bare Ru(0001) versus amorphous Si2N2O with 1.7 NH2, 3.4 OH and 3.4 NH per nm², initial uptake of RuO4 with no inhibitor, gas-phase precursor at a pressure of 10 Pa / transition-state theory on optB88-vdW//r²SCAN+rVV10 (no better than guessing on published processes) (remark: r2SCAN+rVV10 missed its lab check on sticking probabilities; first steps on ideal surfaces, not a film's selectivity; one patch of a glass that a learned potential made; the limits are for a further step that takes 1 s or no time; the slab has a lower form; this approach missed its lab check on selectivity; uptake on Ru(0001) may be too high) / lower bound on log10(r_uptake on Ru(0001) / r_uptake on Si2N2O) at 150 °C 8.8 / lower bound on log10(r_uptake on Ru(0001) / r_uptake on Si2N2O) at 250 °C 7.8 / lower bound on log10(r_uptake on Ru(0001) / r_uptake on Si2N2O) at 350 °C 7.1 / upper limit of log10(R_Ru(0001)/R_Si2N2O) for uptake at 150 °C 19.3 / upper limit of log10(R_Ru(0001)/R_Si2N2O) for uptake at 250 °C 18.9 / upper limit of log10(R_Ru(0001)/R_Si2N2O) for uptake at 350 °C 18.6